Task: estimate the DFT-LDA result for the point defect $\mathrm{Al_{Mo}}$ (site 2 of 4) in Mo$_4$SSe$_7$ (P3m1, trigonal) (substitution level 1/12) (remark: doubtful: the moment doesn't fit the electron count, so bands are partly filled on this k-mesh).
Answer: net spin magnetic moment per cell 0.836 μB and highest spin moment of any atom 0.253 μB

Q: What does DFT-LDA give for the point defect $\mathrm{V_{Ga}}$[0] (site 3 of 3) in In$_4$Ga$_3$AlN$_8$ (Cm, monoclinic) (32 atoms/cell) (remark: doubtful: the moment doesn't fit the electron count, so bands are partly filled on this k-mesh)?
A: The net spin magnetic moment per cell is 2.82 μB and the highest spin moment of any atom is 0.713 μB.